First-principles data

| Compound | Space group | Theory | Result |
|---|---|---|---|
| BaSrScSbO6 | Cm | PBE0-1/3 | Γ-point frequency of the computational cell's topmost phonon branch 810.0 cm⁻¹ |
| hexagonal Ga<sub>2</sub>Sr | P6<sub>3</sub>/mmc, #194 | PET-OMAD-S (machine-learned potential) | Γ-point frequency of the computational cell's topmost phonon branch 186.1 cm⁻¹ |
| Co2P2SeS | P21 | r²SCAN | Γ-point frequency of the computational cell's topmost phonon branch 455.4 cm⁻¹; mixing enthalpy with respect to P213 CoPS and P213 CoPSe 14.70 meV atom⁻¹ |
| SrBrI | P4/nmm | GGA-PBEsol | Γ-point frequency of the computational cell's topmost phonon branch 155.7 cm⁻¹ |